harmonic transition-state theory on r2SCAN+rVV10//rev-vdW-DF2 predicts that the reaction HCOOH* → CHOH* + O* on Rh(100) (remark: the same calculation in rev-vdW-DF2 missed its lab check on barriers) has a log10(k1/s⁻¹), forward step, T = 200 °C of 3.4, a log10(k1/s⁻¹), forward step, T = 300 °C of 4.9, a log10(k1/s⁻¹), forward step, T = 400 °C of 5.9, a common logarithm of the rate constant of the back reaction in s⁻¹ per site, at 300 °C and unit coverages of 3.7 and a log10 of the reaction probability per gas-surface collision at 300 °C of -2.9.
harmonic transition-state theory on optB88-vdW//rev-vdW-DF2 predicts that the decomposition of chemisorbed or physisorbed SiCl₃F to surface-bound SiCl₃ and F on Co/Si-terminated CoSi₂(110) (remark: the same calculation in rev-vdW-DF2 missed its lab check on barriers; the path may rise further; only an estimate, as no saddle converged) has a log10(k1/s⁻¹), forward step, T = 200 °C of 4.3, a log10(k1/s⁻¹), forward step, T = 300 °C of 5.7, a log10(k1/s⁻¹), forward step, T = 400 °C of 6.6, a common logarithm of the rate constant of the back reaction in s⁻¹ per site, at 300 °C and unit coverages of 0.9 and a log10 of the reaction probability per gas-surface collision at 300 °C of -6.3.
harmonic transition-state theory on rev-vdW-DF2 gives the reaction Ru(Me-amd)2(CO)2* → Ru(CH3NC(CH3)NCH2)(Me-amd)(CO)2* + H* on Ru(0001) precovered with 13.2 Al per nm² (1.59 nm² cell, Me-amd: N,N'-dimethylacetamidinate) (remark: this method missed its lab check on clean surfaces' barriers; the barrier may be too high, as the path starts above the reactants' lowest state; the surface itself rearranges; the layer rearranges into a higher form than its reference, and a lower one may exist; the search may have missed a lower arrangement of the layer; may be too fast, as any rise to the separated fragments isn't counted) a log10(k1/s⁻¹), forward step, T = 200 °C of -7.8, a log10(k1/s⁻¹), forward step, T = 300 °C of -4.3, a log10(k1/s⁻¹), forward step, T = 400 °C of -1.8 and a log10 of the reaction probability per gas-surface collision at 300 °C of -10.6.
harmonic transition-state theory on optB88-vdW//rev-vdW-DF2 gives Ir(chd)* → Ir* + chd* on Ir(211) (chd: 1,3-cyclohexadiene) (remark: the same calculation in rev-vdW-DF2 missed its lab check on barriers; the barrier may be too low, as DFT didn't follow the whole path; the barrier may be far too high, as the path may not begin at the reactant's lowest pose; the saddle is mainly another motion than the bond's breaking) a log10(k1/s⁻¹), forward step, T = 200 °C of 2.0, a log10(k1/s⁻¹), forward step, T = 300 °C of 3.9, a log10(k1/s⁻¹), forward step, T = 400 °C of 5.2 and a common logarithm of the rate constant of the back reaction in s⁻¹ per site, at 300 °C and unit coverages of 3.1.
harmonic transition-state theory on RPBE//rev-vdW-DF2 gives the decomposition of SiH₂Cl₂* to SiH₂Cl* + Cl* over Ni/Si-terminated NiSi(111) in the presence of coadsorbed PF₃ (2.6 nm⁻²) (1.16 nm² of surface per periodic cell) (remark: the saddle is mainly another motion than the bond's breaking; the reactant is unbound in this method, so this means little) a log10(k1/s⁻¹), forward step, T = 200 °C of 3.1, a log10(k1/s⁻¹), forward step, T = 300 °C of 4.7 and a log10(k1/s⁻¹), forward step, T = 400 °C of 5.8.
harmonic transition-state theory on rev-vdW-DF2 predicts that the reaction SiH4* + F* → SiH3* + HF* on Si-terminated ZrSi2(021) (axes c < a < b) (remark: this method missed its lab check on barriers; only an estimate, as no saddle converged) has a log10 of the forward rate constant in s⁻¹ at 200 °C, per site at unit coverages of 2.8, a log10 of the forward rate constant in s⁻¹ at 300 °C, per site at unit coverages of 4.5, a log10 of the forward rate constant in s⁻¹ at 400 °C, per site at unit coverages of 5.6 and a common logarithm of the rate constant of the back reaction in s⁻¹ per site, at 300 °C and unit coverages of 7.2.
harmonic transition-state theory on optB88-vdW//rev-vdW-DF2 predicts that CH₂CHC* → CHCHC* + H* on Al/Cu-terminated θ-CuAl₂(101) (remark: the same calculation in rev-vdW-DF2 missed its lab check on barriers; the surface itself rearranges) has a log10(k1/s⁻¹), forward step, T = 200 °C of 2.1, a log10(k1/s⁻¹), forward step, T = 300 °C of 4.1, a log10(k1/s⁻¹), forward step, T = 400 °C of 5.5 and a common logarithm of the rate constant of the back reaction in s⁻¹ per site, at 300 °C and unit coverages of 4.0.
harmonic transition-state theory on optB88-vdW//rev-vdW-DF2 gives the Langmuir–Hinshelwood step (CH₃)₃CNH₂* + O* → CH₃C(CH₂)(CH₃)NH₂* + OH* on the (110) surface of Mo precovered with 10.7 O per nm² (1.12 nm² of surface per periodic cell) (remark: the same calculation in rev-vdW-DF2 missed its lab check on clean surfaces' barriers; the layer has a lower arrangement that the search missed; the layer rearranges into a higher form than its reference, and a lower one may exist; may be too fast, as any rise to the separated fragments isn't counted) a log10 of the forward rate constant in s⁻¹ at 200 °C, per site at unit coverages of -3.8, a log10 of the forward rate constant in s⁻¹ at 300 °C, per site at unit coverages of -1.0 and a log10 of the forward rate constant in s⁻¹ at 400 °C, per site at unit coverages of 0.9.
harmonic transition-state theory on r2SCAN+rVV10//rev-vdW-DF2 predicts that the SiH₂Cl–Cl bond-breaking step SiH₂Cl₂* → SiH₂Cl* + Cl* on Si-terminated TaSi₂(101̄2) with 3.9 N(CH₃)₂ nm⁻² preadsorbed (1.53 nm² of surface per periodic cell) (remark: the same calculation in rev-vdW-DF2 missed its lab check on clean surfaces' barriers; an adsorbed state may be short-lived; it may split as it lands; the layer rearranges into a higher form than its reference, and a lower one may exist; further bonds break past the saddle) has a log10(k1/s⁻¹), forward step, T = 200 °C of 1.7, a log10(k1/s⁻¹), forward step, T = 300 °C of 3.3 and a log10(k1/s⁻¹), forward step, T = 400 °C of 4.5.
harmonic transition-state theory on r2SCAN+rVV10//rev-vdW-DF2 gives Mo(NH₃)I₃* → Mo(NH₂)I₃* + H* on the Mo/N-terminated β-Mo₂N(001) surface (remark: the same calculation in rev-vdW-DF2 missed its lab check on barriers; may include the slab's own magnetism; close to its periodic image, so may depend on the cell's size; only an estimate, as no saddle converged) a log10(k1/s⁻¹), forward step, T = 200 °C of 8.8, a log10(k1/s⁻¹), forward step, T = 300 °C of 9.5 and a log10(k1/s⁻¹), forward step, T = 400 °C of 10.0.
harmonic transition-state theory on optB88-vdW//rev-vdW-DF2 predicts that the reaction CH3CH2CH2C* → CH3CH2CHC* + H* on Al/Ru-terminated RuAl(110) (remark: the same calculation in rev-vdW-DF2 missed its lab check on barriers) has a log10(k1/s⁻¹), forward step, T = 200 °C of 8.1, a log10(k1/s⁻¹), forward step, T = 300 °C of 9.0, a log10(k1/s⁻¹), forward step, T = 400 °C of 9.6 and a common logarithm of the rate constant of the back reaction in s⁻¹ per site, at 300 °C and unit coverages of 8.4.
harmonic transition-state theory on rev-vdW-DF2 predicts that the reaction Hf(cyclo[CCHCHCHCH])Cp(NH)Cl* → Hf(cyclo[CCHCHCHCH])Cp(NH)* + Cl* on Hf/N-terminated HfN(100) (remark: this method missed its lab check on barriers) has a log10(k1/s⁻¹), forward step, T = 200 °C of 1.7, a log10(k1/s⁻¹), forward step, T = 300 °C of 3.5, a log10(k1/s⁻¹), forward step, T = 400 °C of 4.7 and a common logarithm of the rate constant of the back reaction in s⁻¹ per site, at 300 °C and unit coverages of -0.9.
harmonic transition-state theory on r2SCAN+rVV10//rev-vdW-DF2 predicts that the reaction Al(Me-amd)(C2H5)2* → Al(C2H5)2* + Me-amd* on Al-terminated Ni2Al3(10-11) (Me-amd: N,N'-dimethylacetamidinate) (remark: the same calculation in rev-vdW-DF2 missed its lab check on barriers) has a log10(k1/s⁻¹), forward step, T = 200 °C of 3.5, a log10(k1/s⁻¹), forward step, T = 300 °C of 5.3, a log10(k1/s⁻¹), forward step, T = 400 °C of 6.6, a common logarithm of the rate constant of the back reaction in s⁻¹ per site, at 300 °C and unit coverages of 0.4 and a log10 of the reaction probability per gas-surface collision at 300 °C of 0.0.
harmonic transition-state theory on r2SCAN+rVV10//rev-vdW-DF2 predicts that the fragmentation of surface-bound Ni(cyclo[CCHCHCHCH]) into Ni and cyclo[CCHCHCHCH] adsorbates on aluminum-terminated NiAl(100) (remark: the same calculation in rev-vdW-DF2 missed its lab check on barriers; the saddle has no imaginary mode on a rigid slab) has a log10(k1/s⁻¹), forward step, T = 200 °C of 6.7, a log10(k1/s⁻¹), forward step, T = 300 °C of 7.9, a log10(k1/s⁻¹), forward step, T = 400 °C of 8.7 and a common logarithm of the rate constant of the back reaction in s⁻¹ per site, at 300 °C and unit coverages of 9.9.
harmonic transition-state theory on r2SCAN+rVV10//rev-vdW-DF2 predicts that the CH₂OH* → CHOH* + H* step on Al-terminated D0₂₃-ZrAl₃(110) (remark: the same calculation in rev-vdW-DF2 missed its lab check on barriers) has a log10(k1/s⁻¹), forward step, T = 200 °C of -2.1, a log10(k1/s⁻¹), forward step, T = 300 °C of 0.4, a log10(k1/s⁻¹), forward step, T = 400 °C of 2.3 and a common logarithm of the rate constant of the back reaction in s⁻¹ per site, at 300 °C and unit coverages of 6.6.
harmonic transition-state theory on RPBE//rev-vdW-DF2 predicts that the reaction NiCp(NO)* → Ni(NO)* + (Cp)* on Ni-terminated δ-Ni2Si(100) (axes b < a < c) precovered with 5.7 CH3 per nm² (1.05 nm² of surface per periodic cell) (remark: the layer rearranges into a higher form than its reference, and a lower one may exist; may be too fast, as any rise to the separated fragments isn't counted; the reactant is unbound in this method, so this means little) has a log10(k1/s⁻¹), forward step, T = 200 °C of -1.9, a log10(k1/s⁻¹), forward step, T = 300 °C of 0.9 and a log10(k1/s⁻¹), forward step, T = 400 °C of 2.9.
harmonic transition-state theory on optB88-vdW//rev-vdW-DF2 predicts that the reaction Ni(CH2CHCH2)(Cp)* + H* → Ni(Cp)* + CH3CHCH2* on Si-terminated NiSi2(111) precovered with 5.2 H per nm² (1.15 nm² of surface per periodic cell) (remark: the same calculation in rev-vdW-DF2 missed its lab check on clean surfaces' barriers; the barrier may be too high, as the path starts above the reactants' lowest state; a lower path, on which other bonds change too, may exist; the path may rise further; only an estimate, as no saddle converged; may be too fast, as any rise to the separated fragments isn't counted) has a log10 of the forward rate constant in s⁻¹ at 200 °C, per site at unit coverages of -5.3, a log10 of the forward rate constant in s⁻¹ at 300 °C, per site at unit coverages of -2.0 and a log10 of the forward rate constant in s⁻¹ at 400 °C, per site at unit coverages of 0.3.
harmonic transition-state theory on rev-vdW-DF2 predicts that the reaction SiBrN(CH3)2* → SiN(CH3)2* + Br* on Si-terminated C49-TiSi2(021) (axes a < c < b) (remark: this method missed its lab check on barriers) has a log10(k1/s⁻¹), forward step, T = 200 °C of 9.0, a log10(k1/s⁻¹), forward step, T = 300 °C of 9.9, a log10(k1/s⁻¹), forward step, T = 400 °C of 10.5 and a common logarithm of the rate constant of the back reaction in s⁻¹ per site, at 300 °C and unit coverages of 3.5.
harmonic transition-state theory on optB88-vdW//rev-vdW-DF2 gives the elementary step cyclo-CH(O)CHCHCHCH* → (Cp)* + O* over Pt(111) (remark: the same calculation in rev-vdW-DF2 missed its lab check on barriers) a log10(k1/s⁻¹), forward step, T = 200 °C of 2.3, a log10(k1/s⁻¹), forward step, T = 300 °C of 4.2, a log10(k1/s⁻¹), forward step, T = 400 °C of 5.6 and a common logarithm of the rate constant of the back reaction in s⁻¹ per site, at 300 °C and unit coverages of 2.3.
harmonic transition-state theory on RPBE//rev-vdW-DF2 predicts that the dissociation of adsorbed SiHCl₃ into adsorbed SiHCl₂ and Cl on Co/Si-terminated CoSi(100) at a preadsorbed Si coverage of 13.7 nm⁻² (1.17 nm² of surface per periodic cell) (remark: the saddle is mainly another motion than the bond's breaking; the reactant is unbound in this method, so this means little) has a log10(k1/s⁻¹), forward step, T = 200 °C of 2.5, a log10(k1/s⁻¹), forward step, T = 300 °C of 4.2 and a log10(k1/s⁻¹), forward step, T = 400 °C of 5.4.
harmonic transition-state theory on optB88-vdW//rev-vdW-DF2 predicts that F atom transfer from adsorbed SiF₂CH₃ to the Si-terminated (112) surface of tetragonal WSi₂, leaving SiFCH₃* (remark: the same calculation in rev-vdW-DF2 missed its lab check on barriers; the surface itself rearranges; the barrier may be far too high, as the top wasn't joined to the reactant; no saddle, as the path falls straight to the products) has a log10(k1/s⁻¹), forward step, T = 200 °C of 7.2, a log10(k1/s⁻¹), forward step, T = 300 °C of 8.0, a log10(k1/s⁻¹), forward step, T = 400 °C of 8.6 and a common logarithm of the rate constant of the back reaction in s⁻¹ per site, at 300 °C and unit coverages of 7.4.
harmonic transition-state theory on RPBE//rev-vdW-DF2 predicts that the surface reaction HBr(a) → Br(a) + H(a) over Si-terminated Mo₃Si(110) precovered by Br at 7.4 per nm² (1.35 nm² of surface per periodic cell) (remark: the layer rearranges into a higher form than its reference, and a lower one may exist) has a log10(k1/s⁻¹), forward step, T = 200 °C of -3.2, a log10(k1/s⁻¹), forward step, T = 300 °C of -0.5, a log10(k1/s⁻¹), forward step, T = 400 °C of 1.4, a common logarithm of the rate constant of the back reaction in s⁻¹ per site, at 300 °C and unit coverages of 5.0 and a log10(reaction probability per collision from the gas) at 300 °C, site blocking by the layer ignored of -15.8.
harmonic transition-state theory on RPBE//rev-vdW-DF2 gives the elementary step AlH(CH₃)₂* → Al(CH₃)₂* + H* on CoAl(110) (Al/Co termination, Cl precoverage 6.6 nm⁻²) (0.91 nm² of surface per periodic cell) a log10(k1/s⁻¹), forward step, T = 200 °C of 10.7, a log10(k1/s⁻¹), forward step, T = 300 °C of 11.1, a log10(k1/s⁻¹), forward step, T = 400 °C of 11.3, a common logarithm of the rate constant of the back reaction in s⁻¹ per site, at 300 °C and unit coverages of 5.1 and a log10(reaction probability per collision from the gas) at 300 °C, site blocking by the layer ignored of -0.3.
harmonic transition-state theory on optB88-vdW//rev-vdW-DF2 predicts that the dissociation of adsorbed MoBr₂ into adsorbed MoBr and Br on Mo/Si-terminated tetragonal MoSi₂(110) (remark: the same calculation in rev-vdW-DF2 missed its lab check on barriers) has a log10(k1/s⁻¹), forward step, T = 200 °C of 1.8, a log10(k1/s⁻¹), forward step, T = 300 °C of 3.8, a log10(k1/s⁻¹), forward step, T = 400 °C of 5.1 and a common logarithm of the rate constant of the back reaction in s⁻¹ per site, at 300 °C and unit coverages of 8.1.